DFT results

Cd3ZnS2TeSe (Pm), superlattice with a 2 + 2 repeat / WC / volume 26.8 Å³ per atom